HfP2O6Cl2 in P-3m1, No. 164 | MS2 (remark: doubtful: the result may have an error that comes from the set-up or the analysis) | mean electron effective mass 1.17 m_e
Ba6Cu3Al2Ga19 in P2, far pair | PBEsol | interaction energy of the pair (negative for attraction) 0.114 eV
NaMg2AlSe2S2 in Fmm2, No. 42 | WC | volume 24.5 Å³/atom
Ga4Al3P7 in Imm2, No. 44, Ge dopant on a Ga site (site 1 of 2), 1 in 8 | PBEsol | calculated widest gap near the Fermi level 1.111 eV | calculated gap between filled and empty levels 0.000 eV
ordered Hf0.5Zr0.5S1.75Se0.25 in Cm, No. 8, nanosheet, 1 layer | v2-sregTM | electron affinity 5.21 eV
AlIn2GaP3Sb in Pm | LDA | volume 24.3 Å³/atom
MoPtNi2(100) surface in I4/mmm, No. 139, 9.3 Å film | r2SCAN | work function 4.89 eV
CoCu2Al8(001) surface in C2/m, No. 12, 5.0 Å film | HSE06 | density of states within about 0.2 eV of the Fermi level 0.308 states/eV per atom
Rb2K2BeAs2 in R-3m, No. 166 | PET-OMAD-S (machine-learned potential) (remark: without LO-TO splitting) | highest zone-center phonon frequency 771 cm-1
Hf3ZrIn3 in P63/m, (0001) surface, 7.5 Å film | HSE06 (remark: doubtful: it includes the strain energy of another functional's geometry) | surface energy 1.37 J/m2
ordered Hf0.75Zr0.25C in P4/mmm, No. 123, neutral missing C atom (next to 5 Hf and 1 Zr), 32-atom cell | HISS | density of states within about 0.4 eV of the Fermi level 0.131 states/eV per atom
Ba2AgZn4Al3 in P-4m2, No. 115, Cd dopant on an Ag site, 1 in 4 | PBEsol | density of states within about 0.4 eV of the Fermi level 0.546 states/eV per atom
Pt2Zn3Sn2 in P63/mmc, No. 194, Al dopant on a Zn site (9-fold site), 1 in 18 | r2SCAN+SOC | density of states within about 0.4 eV of the Fermi level 0.246 states/eV per atom
Co2NiCu in P3m1, No. 156 | PBEsol (remark: without LO-TO splitting) | highest zone-center phonon frequency 320 cm-1
HfTi4Mo3Si8 in Pmm2, No. 25, As dopant on a Si site (site 2 of 4), 1 in 16 | WC | density of states within about 0.4 eV of the Fermi level 0.603 states/eV per atom
Y4InSe3 in I4/mmm, No. 139, neutral H interstitial, 32-atom cell | HSE06 | density of states within about 0.4 eV of the Fermi level 0.248 states/eV per atom